DFT results

- fcc elemental iron (space group No. 225), under uniaxial strain of -0.5% in the [110] direction: AM05 calculated band gap Eg 0.00 eV [expt.: unstrained Fe (gamma, Fm-3m): band gap = 0 eV (metallic, no gap)]
- AuCs₅O₂Se (space group No. 123): LAK median optical transition energy 6.222 eV
- HgMn₂S₂Te (space group No. 119): DFT (r2SCAN) (remark: not the ground state) maximum local spin moment 4.335 Bohr magnetons
- η-Sn₄Au (space group No. 68), [001], [100] shear strain component = +3.6%: DFT (LDA) density of states N(E) averaged over approximately EF ± 0.2 eV 0.430 states/eV per atom, strain energy 4.376 meV per atom, shear stress component 1.504 GPa
- Ni₇Pt₅ (space group No. 3): MACE-MPA-0 (machine-learned potential) (remark: without LO-TO splitting) maximum zone-center phonon frequency (no LO-TO splitting) 240 1/cm
- Sr2PtH4 (space group I4/mmm): SCAN+rVV10 formation energy from the elements -0.73 eV atom⁻¹
- NaLaSrSTe₂ (space group No. 63), in the SrLaAgSTe₂ lattice: DFT (r2SCAN) avg. NN distance rNN 2.864 angstrom, mean distance between the sodium site and the 4 closest atoms 2.770 angstrom
- Al₆Se₅S (space group No. 156), under 0.5 GPa: HSE06+D3 me* 0.47 m_0
- CoNiSi2 (space group P21), +1.8% shear strain between [010] and [001]: rSCAN density of states N(E) averaged over approximately EF ± 0.2 eV 0.389 states/eV per atom
- Ag₅Mg₄Sr (space group No. 123): N12 atomic volume 20.0 Å³/atom
- V5WRu4 (space group P4/mmm): PET-OMat-S (machine-learned potential) formation energy from the elements -0.22 eV atom⁻¹
- PtCoY₂ (space group No. 123): v2-sregTM density of states N(E) averaged over approximately EF ± 0.2 eV 0.445 states/eV per atom, average vF 6.061 10⁵ m/s, degree of spin polarisation around EF 31.67 %, maximum local spin moment 1.316 Bohr magnetons
- Ag9Cu (space group P4/m): GFN1-xTB (tight binding) atomic volume 18.4 Å³/atom
- Y₃SiN (space group No. 221): N12 (remark: without LO-TO splitting) maximum zone-center phonon frequency (no LO-TO splitting) 485 1/cm
- NaScTe2 (space group R-3m): hybrid DFT (HSE06) formation energy from the elements -1.40 eV atom⁻¹
- CH₄N₂O (space group No. 62): B3PW91 calculated Eg^dir 7.320 eV
- Pd₃Co₂Fe₂ (space group No. 160), biaxially strained by +2.4% in the (0001) plane: DFT (r2SCAN) total magnetic moment per atom 1.55 μ_B/atom
- AlYLaMg (space group No. 129): optB88-vdW (remark: doubtful: it includes the strain energy of another functional's geometry) energy per atom referenced to the F4̄3m atomic arrangement 15.10 meV per atom
- In₇Te₁₀ (space group No. 155), under 4.5 GPa: GW (G0W0 from r²SCAN) calculated Eg^dir 1.763 eV
- Al₂NiSc (space group No. 63), under uniaxial strain of +3.6% in the [100] direction: N12 reflectance R at λ = 589 nm 54.81 %, 589 nm refractive index 2.925, k at 589 nm 3.239, 193 nm refractive index 1.033, k at 193 nm 2.425
- SnAl₂PbO₆ (space group No. 38): WC (remark: doubtful: it includes the strain energy of another functional's geometry) formation energy from the elements -2.09 eV atom⁻¹
- MoF6 (space group Pnma), +1.5% uniaxial strain along [001], other dimensions held: HSE06+D3(BJ) calculated Eg^dir 5.793 eV
- Os₄Sr₂GeP₃ (space group No. 38): DFT (PBEsol) density of states N(E) averaged over approximately EF ± 0.2 eV 0.382 states/eV per atom
- ordered In₀.₆Al₀.₄As (space group No. 160): optB88-vdW calculated band gap Eg 0.39 eV
- Al₃CoRh₂Hf₃ (space group No. 189): SevenNet-0 (machine-learned potential) (remark: doubtful: it relaxed to a cell whose proportions differ from the given one's by over 8%) second-order elastic constant C44 43.56 GPa, Hill-averaged Poisson ratio 0.422, speed of sound (longitudinal, polycrystalline) 4.262 km/s, polycrystalline transverse sound velocity 1.564 km/s, Debye temperature (elastic) 208.2 K
- Ni₅Co (space group No. 189), biaxially strained by -2% in the (0001) plane: TM density of states N(E) averaged over approximately EF ± 0.2 eV 1.343 states/eV per atom, degree of spin polarisation around EF -78.28 %, maximum local spin moment 1.831 Bohr magnetons
- CuRu₂Ti₃ (space group No. 139), ordered, space group I4/mmm, 67% unlike pairs: DFT (LDA) (remark: doubtful: it includes the strain energy of another functional's geometry) energy per atom referenced to the P4/mmm atomic arrangement 20.59 meV per atom
- GaRu₂V (space group No. 221): DFT (r2SCAN) formation energy from the elements -0.51 eV atom⁻¹
- CdSr₂H₆ (space group No. 139): DFT (PBEsol) hole effective mass (harmonic mean over directions) 0.248 m_0
- CrZr₂HfN₄ (space group No. 5): DFT (PBEsol) ρ_calc 8.832 g/cm3, avg. NN distance rNN 2.180 angstrom, unit cell dimension a 6.303 angstrom, b 12.48 angstrom, length of lattice vector c 5.478 angstrom, β (conventional cell) 125.1 °
- Rh₂Ru₃Sc₆ (space group No. 71): DFT (r2SCAN) calculated band gap Eg 0.00 eV
- Ba4Bi2Se (space group I4/mmm): mBEEF me* 0.13 m_0